Simulation summary

[r2SCAN meta-GGA] Ca2NiRhGa (Imm2, no. 44): real relative permittivity (n² − k²) at 633 nm = -0.51, optical dielectric constant (imaginary part, 633 nm) = 14